{"formula": "orthorhombic tungstyl chloride", "sg": "Pmc2₁, #26", "xc": "r²SCAN+rVV10//rev-vdW-DF2", "remark": "not checked against measurements; has imaginary modes", "formation energy from the elements (from solid W and O₂ gas and Cl₂ gas) [eV per atom]": -1.80}